Calculations on monoclinic Nb1 S1 Te1 (No. 8) (at 3 GPa) with rVV10 yield an average volume per atom of 22.9 Å³ per atom. With r2SCAN, we obtain for tetragonal Cu1 Pd1 Sc2 (No. 123) an average volume per atom of 17.5 Å³ per atom. With HSE06, we obtain for tetragonal Al5 Cu2 Ti1 (No. 139) an average volume per atom of 14.4 Å³ per atom. With r2SCAN, we obtain for rhombohedral Al7 As1 P2 Sb4 (No. 160) an average volume per atom of 25.8 Å³ per atom.